Simulation summary

| formula | symmetry | method | result |
|---|---|---|---|
| Sc₂Ir₂Zn | Immm, #71 | r2SCAN meta-GGA | dip position in the reflection spectrum 490 nm; minimum reflectance of the dip 44 % |
| RbGeSbBr₆ | P312, #149 | r2SCAN+rVV10 | hole effective mass mh* in the (001) plane 11 m_e; hole effective mass along the c axis 6.3 m_e |
| Mg₃RhCu₂In₃ | P-62m, #189 | r2SCAN meta-GGA | 4d orbital population per Rh atom (occupied states) 8.8; occupied Rh 4d band centre relative to EF -2.17 eV; 3d orbital population per Cu atom (occupied states) 9.8; occupied Cu 3d band centre relative to EF -3.17 eV; 5s orbital population per In atom (occupied states) 1.4; occupied In 5s band centre relative to EF -5.71 eV |
| Sn₄SbSeS₂ | P2/m, #10 | r2SCAN+rVV10 | average Bader volume of Sn 22.9 Å^3; average Bader volume of Sb 32.0 Å^3; average Bader volume of Se 29.4 Å^3; average Bader volume of S 26.0 Å^3 |
| Zn3Al13 | Amm2 | r2SCAN meta-GGA | lightness (L*) 95; CIELAB red-green coordinate a* -1; b* value -1; metric chroma C*ab 2 |
| Rb₂VTe₃ | P-1, #2 | r2SCAN+rVV10 | ΔE_hull 27 meV per atom; atomization energy per atom 3.22 eV per atom; crystallographic density Dx 4.20 g/cm³; formation enthalpy with spin-orbit coupling -0.868 eV per atom |
| MnTaO₃F | P-1, #2 | r2SCAN+U | second-order elastic constant C45 0.1 GPa; second-order elastic constant C46 -0.1 GPa; second-order elastic constant C56 -2.0 GPa |
| Cs₂CaThS₄ | P2/m, #10 | HSE06 hybrid DFT | calculated Eg^dir 3.11 eV; calculated band gap with SOC 2.97 eV; calculated minimum direct band gap with spin-orbit coupling 3.07 eV |
| Bi₂GeSe₄ | R-3m, #166 | HSE06 hybrid DFT | calculated Eg^dir 0.86 eV; calculated band gap with SOC 0.32 eV; calculated minimum direct band gap with spin-orbit coupling 0.32 eV |
| Li₂ScPuO₆ | R3, #146 | r2SCAN+U | calculated Eg^dir 2.07 eV; calculated band gap with SOC 1.71 eV |
| YPd₃As₂ | P-3m1, #164 | r2SCAN meta-GGA | imaginary dielectric function ε2 (interband only) at 3 eV 9.9; imaginary dielectric function ε2 (interband only) at 5 eV 7.1 |
| BaGd₂S₄ | Pnma, #62 | r2SCAN+rVV10 | Gd–S nearest-neighbor distance 2.73 Å; Ba–S nearest-neighbor distance 3.20 Å |